- Zn$_{4}$NiSe$_{5}$ (P1): r2SCAN E$_{hull}$ 44 meV/atom, atomisation energy per atom 3.02 eV atom⁻¹, density ρ 5.32 g cm⁻³